compound	symmetry	expt.	method	result
MnRuRhGe	F-43m	-	PBEsol	unit-cell edge length a 5.960 angstrom; ρ 10.40 g cm⁻³; mean nearest-neighbour (NN) spacing 2.581 angstrom
Mg2GeO4	Fd-3m	a = 8.23 Å (spinel), density 4.389 g/cm³ (spinel, single crystal, 298 K)	PBEsol	unit-cell edge length a 8.260 angstrom; ρ 4.366 g cm⁻³; mean nearest-neighbour (NN) spacing 1.868 angstrom; d_min(Mg–first shell) 2.064 angstrom; maximum distance from Mg to its first-shell neighbors 2.064 angstrom
ZrIr2Ni	P4/mmm	-	r²SCAN	unit-cell edge length a 3.931 angstrom; lattice constant c 3.807 angstrom; ρ 15.08 g cm⁻³; mean nearest-neighbour (NN) spacing 2.736 angstrom
TaMoIr2	Cmmm	-	PBEsol	unit-cell edge length a 5.573 angstrom; lattice parameter b 7.745 angstrom; lattice constant c 2.794 angstrom; ρ 18.21 g cm⁻³; mean nearest-neighbour (NN) spacing 2.765 angstrom